DFT results

crystal  system  method  remark  result
CH3/Si(111) (1 ML, atop)  surface C atom (bonded to 3 H and Si; level with the surface's top heavy atom; one of 9 alike)  PBEsol ΔSCF on r²SCAN+rVV10 geometries  -  C 1s core ionization energy (vacuum-level reference, calibrated using one measured peak) 288.10 eV
gaseous propionic acid (EtCOOH)  C atom (bonded to 2 O and C), isolated molecule  RPBE ΔSCF on r²SCAN+rVV10 geometries  -  C 1s core ionization energy (vacuum-level reference, calibrated using one measured peak) 294.68 eV; C 1s core-level shift with respect to C bound to 4 H atoms in gaseous CH4 3.83 eV
gaseous (ethyldimethylamine)trihydridoaluminium (AlH3(NEtMe2))  C atom (bonded to 3 H and C), isolated molecule  RPBE ΔSCF on r²SCAN+rVV10 geometries  its lab check passed, but lacked some of these elements  C 1s core ionization energy (vacuum-level reference, calibrated using one measured peak) 290.92 eV; C 1s core-level shift with respect to C bound to 4 H atoms in gaseous CH4 0.08 eV
bare α-Al2O3(0001)  C atom (bonded to 2 H, N and C; one of 4 alike) of intact adsorbed SiH2(NEt2)2, coverage 0.73 per nm²  HSE06 ΔSCF on r²SCAN+rVV10 geometries  its lab check passed, but had no case like this; partly dissociated, with a bond stretched by over 18%  BE(C 1s) relative to E_vac of the surface prior to adsorption (single-line experimental calibration) 290.60 eV
clean (10-10)-oriented AlN surface  C atom (in C2H3O2; bonded to 2 O and C) of reacted acetic acid (split into C2H3O2 (on Al) and H (on N)), at a coverage of 1.08/nm²  r²SCAN ΔSCF on r²SCAN+rVV10 geometries  its lab check passed, but had no case like this; other products may be lower; less sure, as electrons probably drifted into a level that the hole pulls down  BE(C 1s) relative to E_vac of the surface prior to adsorption (single-line experimental calibration) 294.02 eV
bare amorphous InGaZnO4 substrate  C atom (bonded to 3 H and C; one of 2 alike) of intact adsorbed Ru(EtCp)2, at a coverage of 0.86/nm²  HSE06 ΔSCF on r²SCAN+rVV10 geometries  its lab check passed, but had no case like this; one small patch, and a learned potential made the glass; a bond of the surface opens  BE(C 1s) relative to E_vac of the surface prior to adsorption (single-line experimental calibration) 291.03 eV
dried a-SiO2 with strained, exposed Si atoms and 1.4 free OH groups per nm²  C atom (bonded to H, 2 C and Hf; one of 5 alike) of intact adsorbed HfCp(NMe2)3, at a coverage of 0.69/nm²  PBEsol ΔSCF on r²SCAN+rVV10 geometries  its lab check passed, but had no case like this; one small patch, and a learned potential made the glass; the surface is metastable, as it has a lower form; partly dissociated, with a bond stretched by over 18%  BE(C 1s) relative to E_vac of the surface prior to adsorption (single-line experimental calibration) 291.00 eV
Ru(0001) surface with a 1/4 ML p(2×2) oxygen adlayer in hcp hollow sites  C atom (in C8H10O2Ru; bonded to O and Ru, and to 3 Ru of the surface; one of 2 alike) of the adsorbed product of the step Ru(dmbd)(CO)3 → Ru(dmbd)(CO)2* + CO* (dmbd = 2,3-dimethylbutadiene), at a coverage of 0.99/nm²  PBEsol ΔSCF on r²SCAN+rVV10 geometries  its lab check passed, but had no case like this; the product may have lower forms  Fermi-referenced C 1s XPS binding energy calibrated to a single measured peak 285.55 eV
β-Si3N4(0001) termination carrying 6.0 NH2 + 6.0 NH per nm²  C atom (in C8H11O2Si; bonded to H and 2 C; one of 5 alike) of the adsorbed product of the step N-H* + SiPh(OMe)3 → N-SiPh(OMe)2* + MeOH, at a coverage of 0.67/nm²  r²SCAN ΔSCF on r²SCAN+rVV10 geometries  its lab check passed, but had no case like this; the product may have lower forms  BE(C 1s) relative to E_vac of the surface prior to adsorption (single-line experimental calibration) 288.99 eV
bare CoSi2(111) slab whose topmost trilayer is Si–Co–Si  C atom (bonded to O and Mo; one of 5 alike) of intact adsorbed Mo(CO)6, at a coverage of 0.91/nm²  PBEsol ΔSCF on r²SCAN+rVV10 geometries  its lab check passed, but had no case like this; at best metastable, as a reacted form is lower  Fermi-referenced C 1s XPS binding energy calibrated to a single measured peak 286.19 eV
clean (110)-oriented RuAl surface  C atom (bonded to 3 H and Al) of intact adsorbed AlMe2(OiPr), at a coverage of 1.00/nm²  r²SCAN ΔSCF on r²SCAN+rVV10 geometries  its lab check passed, but had no case like this; at best metastable, as a reacted form is lower  Fermi-referenced C 1s XPS binding energy calibrated to a single measured peak 283.44 eV
clean (111) surface of copper  C atom (bonded to 2 H, C and Al, and to Cu of the surface) of intact adsorbed AlEt3, at a coverage of 1.14/nm²  RPBE ΔSCF on r²SCAN+rVV10 geometries  its lab check passed, but had no case like this  Fermi-referenced C 1s XPS binding energy calibrated to a single measured peak 283.67 eV
surface-hydroxylated m-HfO2(-111) (2.3 OH_t and 2.3 OH_br per nm²)  C atom (bonded to 3 H and O) of intact adsorbed SiMe3(OMe), at a coverage of 0.76/nm²  HSE06 ΔSCF on r²SCAN+rVV10 geometries  its lab check passed, but had no case like this; at best metastable, as a reacted form is lower  BE(C 1s) relative to E_vac of the surface prior to adsorption (single-line experimental calibration) 291.88 eV
clean (110) surface of tungsten  C atom (in C2H5Al; bonded to 2 H, C and Al) of reacted AlEt3 (split into C2H5Al (on W) and 2 × C2H5 (on W)), at a coverage of 0.88/nm²  PBEsol ΔSCF on r²SCAN+rVV10 geometries  its lab check passed, but had no case like this; other products may be lower; a charge-transfer final state, so the main line may lie higher  Fermi-referenced C 1s XPS binding energy calibrated to a single measured peak 283.82 eV
pristine β-Ga2O3(010)  C atom (in C5H7O2; bonded to 3 H and C; one of 2 alike) of reacted acetylacetone (enol) (split into C5H7O2 (on Ga) and H (on O)), at a coverage of 0.73/nm²  PBEsol ΔSCF on r²SCAN+rVV10 geometries  its lab check passed, but had no case like this; the surface is metastable, as it has a lower form; other products may be lower  BE(C 1s) relative to E_vac of the surface prior to adsorption (single-line experimental calibration) 291.00 eV
gaseous N-methylmethanimine (MeNCH2)  C atom (bonded to 2 H and N), isolated-molecule calculation  RPBE ΔSCF on r²SCAN+rVV10 geometries  -  C 1s core ionization energy (vacuum-level reference, calibrated using one measured peak) 291.76 eV; C 1s core-level shift with respect to C bound to 4 H atoms in gaseous CH4 0.92 eV
gaseous bis(1-dimethylamino-2-methyl-2-propoxo)germanium (Ge(dmamp)2)  C atom (bonded to 3 H and N; the higher in binding energy of 2 such; one of 2 alike), isolated molecule  RPBE ΔSCF on r²SCAN+rVV10 geometries  -  C 1s core ionization energy (vacuum-level reference, calibrated using one measured peak) 291.04 eV; C 1s core-level shift with respect to C bound to 4 H atoms in gaseous CH4 0.20 eV
gaseous isopropoxodimethylaluminium dimer ([AlMe2(OiPr)]2)  C atom (bonded to H, O and 2 C; one of 2 alike), isolated-molecule calculation  PBEsol ΔSCF on r²SCAN+rVV10 geometries  its lab check passed, but lacked some of these elements  C 1s core ionization energy (vacuum-level reference, calibrated using one measured peak) 292.43 eV; C 1s core-level shift with respect to C bound to 4 H atoms in gaseous CH4 1.59 eV
clean monoclinic ZrO2(-111) slab  C atom (bonded to 3 H and Si; one of 3 alike) of intact adsorbed SiMe3(NMe2), at a coverage of 0.75/nm²  PBEsol ΔSCF on r²SCAN+rVV10 geometries  its lab check passed, but had no case like this  BE(C 1s) relative to E_vac of the surface prior to adsorption (single-line experimental calibration) 289.85 eV
clean (110) surface of molybdenum  C atom (bonded to O and Mo; one of 3 alike) of intact adsorbed Mo(CO)6, at a coverage of 0.89/nm²  RPBE ΔSCF on r²SCAN+rVV10 geometries  its lab check passed, but had no case like this; partly dissociated, with a bond stretched by over 18%  Fermi-referenced C 1s XPS binding energy calibrated to a single measured peak 285.85 eV
clean NiSi(010) (Pnma setting, b the shortest axis)  C atom (bonded to 3 H and Al) of intact adsorbed AlMe2Cl, at a coverage of 0.89/nm²  PBEsol ΔSCF on r²SCAN+rVV10 geometries  its lab check passed, but had no case like this; the thin slab distorts; the surface is metastable, as it has a lower form; at best metastable, as a reacted form is lower  Fermi-referenced C 1s XPS binding energy calibrated to a single measured peak 283.65 eV
gaseous 4-methylamino-3-penten-2-one (Hacnac)  C atom (bonded to 3 H and C; C-C 1.51 Å), isolated-molecule calculation  r²SCAN ΔSCF on r²SCAN+rVV10 geometries  -  C 1s core ionization energy (vacuum-level reference, calibrated using one measured peak) 290.18 eV; C 1s core-level shift with respect to C bound to 4 H atoms in gaseous CH4 -0.66 eV; C 1s BE shift, initial-state part (reference: C bonded to 4 H in gas-phase CH4) 0.10 eV; C 1s BE shift due to final-state effects, referenced to C with 4 bonded H neighbors in CH4 vapor -0.76 eV
gaseous 1,4-di-tert-butyl-1,4-diazabutadiene (tBu-dad)  C atom (bonded to 3 H and C; one of 6 alike), isolated-molecule calculation  HSE06 ΔSCF on r²SCAN+rVV10 geometries  -  C 1s core ionization energy (vacuum-level reference, calibrated using one measured peak) 290.21 eV; C 1s core-level shift with respect to C bound to 4 H atoms in gaseous CH4 -0.63 eV
clean (111) surface of iridium  C atom (bonded to O and 2 C, and to Ir of the surface; C-O 1.41 Å, C-C 1.44 to 1.50 Å, C-surface Ir 2.17 Å) of intact adsorbed acetylacetone (enol), at a coverage of 0.98/nm²  PBEsol ΔSCF on r²SCAN+rVV10 geometries  its lab check passed, but had no case like this  Fermi-referenced C 1s XPS binding energy calibrated to a single measured peak 285.89 eV
gaseous 2,2,6,6-tetramethyl-3,5-heptanedione (enol) (Hthd)  C atom (bonded to 3 H and C; C-C 1.54 Å; the higher in binding energy of 2 such; one of 2 alike), isolated-molecule calculation  RPBE ΔSCF on r²SCAN+rVV10 geometries  -  C 1s core ionization energy (vacuum-level reference, calibrated using one measured peak) 290.37 eV; C 1s core-level shift with respect to C bound to 4 H atoms in gaseous CH4 -0.47 eV
clean C54-TiSi2(001)  C atom (bonded to H and 2 C; one of 2 alike) of intact adsorbed HfCp(NMe2)3, at a coverage of 0.64/nm²  r²SCAN ΔSCF on r²SCAN+rVV10 geometries  its lab check passed, but had no case like this; the thin slab distorts; the surface is metastable, as it has a lower form; partly dissociated, with a bond stretched by over 18%  Fermi-referenced C 1s XPS binding energy calibrated to a single measured peak 284.31 eV
clean (100)-oriented TiN surface  C atom (in C2H6N; bonded to 3 H and N; one of 2 alike) of the adsorbed product of the step HfCp(NMe2)3 → Hf(C5H5)(NMe2)2* + NMe2*, at a coverage of 0.86/nm²  PBEsol ΔSCF on r²SCAN+rVV10 geometries  its lab check passed, but had no case like this; the program warned about the relaxation's electronic state; the product may have lower forms; the hole is probably overscreened in this small cell  Fermi-referenced C 1s XPS binding energy calibrated to a single measured peak 286.06 eV
gaseous tris(cyclopentadienyl)lanthanum (LaCp3)  C atom (bonded to H, 2 C and La; one of 15 alike), isolated-molecule calculation  RPBE ΔSCF on r²SCAN+rVV10 geometries  its lab check passed, but lacked some of these elements  C 1s core ionization energy (vacuum-level reference, calibrated using one measured peak) 289.52 eV; C 1s core-level shift with respect to C bound to 4 H atoms in gaseous CH4 -1.32 eV
clean (111) surface of rhodium  C atom (bonded to 3 H and Al) of intact adsorbed AlMe2(OiPr), at a coverage of 1.01/nm²  PBEsol ΔSCF on r²SCAN+rVV10 geometries  its lab check passed, but had no case like this; partly dissociated, with a bond stretched by over 18%; at best metastable, as a reacted form is lower  Fermi-referenced C 1s XPS binding energy calibrated to a single measured peak 283.23 eV